hybrid DFT (HSE06) predicts that Cs3RbAg2PAs [Pm] has an atomic volume of 35.8 A^3/atom.
SevenNet-0 (machine-learned potential) gives Mg3MnO4 [I4/mmm] (remark: not the ground state) a B0 of 136 GPa.
DFT (r2SCAN) gives Ni substituting for Pd in Ca2Pd2Cu [C2/m] (1 in 12) a length of lattice vector a of 7.013 angstrom, a unit cell dimension b of 8.569 angstrom, a lattice parameter c of 4.267 angstrom, an average distance from the dopant site to its 10 nearest neighbors of 2.834 angstrom and a volume change per atom of -0.836 %.
MVS predicts that a (11-20)-oriented AuSb surface [R-3m] (thickness t = 8.2 Å) has a DOS within ~0.2 eV of EF of 0.324 states/eV per atom.
r2SCAN+SOC predicts that Pt4Cu3 [R3] has a DOS within ~0.4 eV of EF of 0.733 states/eV per atom.
HISS predicts that a (100)-cut slab of Sr2In2O5 (slab thickness of about 14 Å, surface indexed in the ordered cell) has an electron affinity of 1.76 eV.
rev-vdW-DF2 gives the point defect Mn_Co (site 1 of 5) in RuCo [P3m1] (with 20% manganese) a DOS within ~0.4 eV of EF of 1.145 states/eV per atom, a spin polarisation near the Fermi level of -5.62 %, a total magnetization of the cell of 3.827 μ_B and a highest spin magnetic moment among all atomic sites of 1.401 μ_B.
DFT (r2SCAN) predicts that the point defect Ti_Sc in Sc2In2GaN5 [Immm] (on 1 of 6 sublattice sites) has a length of lattice vector a of 3.165 angstrom, a unit cell dimension b of 4.546 angstrom, a lattice parameter c of 15.91 angstrom, an average distance from the dopant site to its 6 nearest neighbors of 2.193 angstrom and a volume change per atom of -0.749 %.
DFT (LDA) predicts that RuPd3Si2Ge2 [Pm] has a DOS within ~0.4 eV of EF of 0.311 states/eV per atom.
rev-vdW-DF2 gives the point defect V_Hf^{×} (site 2 of 4) in Hf4SSe5Te2 [P3m1] (36-atom host supercell) a DOS within ~0.4 eV of EF of 0.176 states/eV per atom.
TASK gives the point defect V_Te^{×} (site 1 of 3) in Pb5CdSe3Te3 [P3m1] (36-atom host supercell) (remark: doubtful) a calculated maximum bandgap in the neighbourhood of the Fermi energy of 0.606 eV.
DFT (r2SCAN) predicts that the point defect Sr_Cs (10-fold site) in Cs3MnF7 [P4/mbm] (on 1 of 12 sublattice sites) has a total magnetization of the cell of 13 μ_B and a highest spin magnetic moment among all atomic sites of 3.020 μ_B.
DFT-PBEsol predicts that Ba4Ni7PtP12 [P-1] has an atomic volume of 19.6 A^3/atom.
hybrid DFT (HSE06) gives Ga substituting for Ge in Hf2Ge [I4/mcm] (1 in 8) a DOS within ~0.4 eV of EF of 0.343 states/eV per atom.
PBEsol+SOC gives a (100)-oriented LaFeSi3 surface [I4mm] (thickness t = 4.1 Å) (remark: doubtful: it includes the strain energy of another functional's geometry) an E_surf of 1.57 J m-2.
DFT (r2SCAN) predicts that a neutral Li-on-In antisite in Li2InGaTe4 [I-4] (40-atom cell, from the pure elements) (remark: doubtful) has a defect formation enthalpy ΔHf of 1.50 eV.
DFT (r2SCAN) gives BaMo2O6 [C2/m] (remark: doubtful) a reciprocal of the direction-averaged inverse hole effective mass of 2.128 m_0.
DFT (r2SCAN) predicts that a neutral Y vacancy in Ca3Y [P4/nmm] (32-atom cell) has an avg. 1NN radial relaxation around the defect (+ outward, − inward) of -0.119 angstrom and a maximum atomic displacement in the host lattice of 0.254 angstrom.
PET-OMat-S (machine-learned potential) gives the point defect V_C^{×} (site 2 of 3) in Zr7C3N4 [Cm] (42-atom supercell, referenced to the pure elements) a defect formation enthalpy ΔHf of 1.56 eV.
DFT-PBEsol gives the point defect Te_i^{×} in AgAl2Te4 [P-42m] (28-atom host supercell) a DOS within ~0.4 eV of EF of 0.269 states/eV per atom.
DFT (r2SCAN) predicts that a (11-20)-oriented 4H-silver surface (thickness t = 5.7 Å) has a mean nearest-neighbour distance of 2.814 angstrom, a film thickness t from the outermost nuclear positions of 4.115 angstrom and a shortest nearest-neighbor distance of 2.806 angstrom.
hybrid DFT (HSE06) predicts that a (100)-oriented Zr3Cr2N5 surface [C2/m] (thickness t = 17.5 Å) has a calculated VBM–CBM gap of 0.00 eV.
DFT-PBEsol gives the point defect Sn_Si in akimotoite (magnesium metasilicate) [R-3] (on 1 of 14 sublattice sites) (remark: doubtful: the cell isn't fully relaxed) an energy of substitution of 4.31 eV.
PBEsol0 predicts that In substituting for Tl in Tl2SnF2Cl4 [C2/m] (1 in 8) has a calculated maximum bandgap in the neighbourhood of the Fermi energy of 4.139 eV and a calculated energy separation between the highest filled and lowest empty states of 4.139 eV.
PET-OMat-S+D3(BJ) (machine-learned potential) gives YHfCoAs2 [P63mc] an elastic stiffness constant C44 of 85.59 GPa, a Poisson's ratio (Hill) of 0.258, a vL (polycrystal) of 5.008 km/s, a polycrystalline transverse sound velocity of 2.859 km/s and an elastic Debye temperature θD of 359.5 K.
SOGGA predicts that the (100) surface of perovskite LuGaO3 [Pnma] (11.0 Å film) has an IP of 6.17 eV.
DFT-PBEsol gives ScPd2Ga [P63/mmc] a B0 of 137 GPa.
hybrid DFT (HSE06) gives AgFeS2O8 [C2/m] (remark: not the ground state) a length of lattice vector a of 8.239 angstrom, a unit cell dimension b of 5.194 angstrom and a lattice parameter c of 7.691 angstrom.
r2SCAN+rVV10 predicts that the (100) surface of Hf3CoGa3 [C2/m] (9.3 Å film) has an electron work function of 3.95 eV.
HSEsol+SOC gives the (11-20) surface of VNiGa [P63/mmc] (8.2 Å film) an electron work function of 5.12 eV.
MEAM (force field) gives a (001)-oriented V2Ni3 surface [Cmcm] (thickness t = 8.2 Å) an E_surf of 2.04 J m-2.
DFT (r2SCAN) predicts that BaMg5Pt2 [Immm] has a length of lattice vector a of 4.367 angstrom, a unit cell dimension b of 8.148 angstrom, a lattice parameter c of 10.61 angstrom, a ρ of 5.713 g/cm^3, a mean nearest-neighbour distance of 2.775 angstrom and a shortest nearest-neighbor distance of 2.589 angstrom.